DFT results

crystal, case, theory, remark, initial-state contribution to the O 1s binding energy shift from the average over O atoms in the defect-free film [eV], initial-state O 1s core-level binding energy shift relative to the same atom in the defect-free structure [eV]
InGaZnO4 quenched into the amorphous state at 270 K ps⁻¹, "O atom (bonded to 1 In, 1 Ga and 2 Zn; 3.21 Å from the defect) at interstitial H (charge -1; as H on metal; nearest metals Ga at 1.5 Å, Zn at 2.5 Å, In at 2.6 Å, Zn at 2.9 Å and In at 3.3 Å)", DFT (r2SCAN), "not checked against measurements; a learned potential made the glass; usually not the lowest form at this charge; without the cell's charged background, about 0.2 eV higher per unit of positive charge; with the core hole its sign may differ", 0.33, 0.12